DFT results

Within r2SCAN+rVV10, the reaction HfCl4 → HfCl3* + Cl* at a full inhibitor layer of imidazole (bound by imidazole → C3H3N2* + ½ H2; 6.1 per nm²) on clean tungsten (110) surface (in-plane cell area 1.48 nm²) (remark: the inhibitors move aside, over an unknown barrier) is found to have a q_B(reacting W, TS) from Bader charge analysis of 0.34 e, a q_B(reacting Hf, TS) from Bader charge analysis of 2.34 e and a q_B(reacting Cl, TS) from Bader charge analysis of -0.67 e.